Crystal & Symmetry & Functional & Incompressibility [GPa] \\
\hline
Y3CoZn2 & P4/mmm & DFT-PBEsol & 74 \\
BeCd3HgTe5 & P1 & PET-OMat-S (machine-learned potential) & 38 \\
TiZn2Si & P4/mmm & DFT-PBEsol & 130 \\
In3PAsSb & P3m1 & PET-MAD-S 1.6 (machine-learned potential) & 53 \\